Simulation summary

Sr5Bi3F [I4/mcm, tetragonal] was studied in r²SCAN + spin-orbit coupling (remark: The undoped crystal's own electrons and holes change the coefficient by 10 μV/K or more up to 10¹⁸ per cm³ at 300 K, up to 10¹⁹ at 600 K and up to 10¹⁹ at 900 K, and the second set's often at heavier doping and lower temperature too. Those values hang on the gap, and on giving electrons and holes the same relaxation time. r2SCAN usually makes a gap too narrow. HSE06 gives these bands a gap of 0.01 eV), where its undoped conductivity over relaxation time (300 K) equals 0.11 ×10¹⁸ per Ω m s, its undoped conductivity over relaxation time (600 K) equals 0.59 ×10¹⁸ per Ω m s and its undoped conductivity over relaxation time (900 K) equals 1.5 ×10¹⁸ per Ω m s.
Within r²SCAN + spin-orbit coupling, SrYCuTe3 [Cmcm, orthorhombic] (remark: The undoped crystal's own electrons and holes change the coefficient by 10 μV/K or more up to 10¹⁹ per cm³ at 900 K, and the second set's often at heavier doping and lower temperature too. Those values hang on the gap, and on giving electrons and holes the same relaxation time. r2SCAN usually makes a gap too narrow. HSE06 gives these bands a gap of 0.97 eV) is found to have a undoped conductivity over relaxation time (a, 600 K) of 0.0087 ×10¹⁸ per Ω m s, a undoped conductivity over relaxation time (a, 900 K) of 0.14 ×10¹⁸ per Ω m s, a undoped conductivity over relaxation time (b, 600 K) of 0.0033 ×10¹⁸ per Ω m s, a undoped conductivity over relaxation time (b, 900 K) of 0.054 ×10¹⁸ per Ω m s, a undoped conductivity over relaxation time (c, 600 K) of 0.0048 ×10¹⁸ per Ω m s and a undoped conductivity over relaxation time (c, 900 K) of 0.073 ×10¹⁸ per Ω m s.